Within LDA, Ni2Pt6GeSi3 [Pm] (remark: doubtful: the cell and its end members may not have kept one structure) is found to have a mixing enthalpy with respect to Pm Ni8GeSi3 and Pm Pt8GeSi3 of 48.01 meV/atom.